Q: What does DFT-PBEsol give for RbLiCl₂(100) (P4/nmm) (11.8 Å thick film)?
A: The valence band maximum below the vacuum level is 6.45 eV.

Task: estimate the DFT-PBEsol result for substitutional selenium on the tellurium site (Se_Te) in Mg₃HgTe₄ (P4̄3m) (site fraction 1/16).
Answer: ΔE_sub -0.55 eV